DFT results

[RPBE] W impurity at the fcc Rh Σ9 (221)[1-10] symmetric tilt GB, solute coverage of 1.15 nm⁻² (remark: the same calculation in r2SCAN missed its lab check): minimum segregation energy over all sites, relative to the most stable bulk Rh site (negative if bound) = -0.15 eV